- monoclinic ZrO2 [P21/c], Si on Zr's site next to a vacancy of O, charge +1, spin 1/2, on the O site with 3 Zr at a mean 2.09 Å, about C1 symmetry, nucleus: Zr with 6 O at 2.04 to 2.35 Å, 3.82 Å from the atom with the most spin: HSE (remark: hardly checked against measurements for such a metal; this charge is never the stable one; much of the isotropic part may be the PAW potential's error; the isotropic part is numerically unsure by about 3 MHz; the orbital term is left out, and may be large; the isotropic part lacks core polarization) A(⁹¹Zr) principal value (smallest in magnitude) -107 MHz, ⁹¹Zr hyperfine interaction tensor eigenvalue of second-largest magnitude -116 MHz, zirconium-91 principal hyperfine coupling (largest in magnitude) -148 MHz
- monoclinic HfO2 [P21/c], Y on Hf's site next to Zr on Hf's site, charge +1, spin 1, about C1 symmetry, nucleus: Zr with 7 O at 2.00 to 2.27 Å, part of the defect, 3.65 Å from the atom with the most spin: HSE (remark: the isotropic part is numerically unsure by about 3 MHz; the isotropic part lacks core polarization) A(⁹¹Zr) principal value (smallest in magnitude) 0.18 MHz, ⁹¹Zr hyperfine interaction tensor eigenvalue of second-largest magnitude 0.40 MHz, zirconium-91 principal hyperfine coupling (largest in magnitude) 0.42 MHz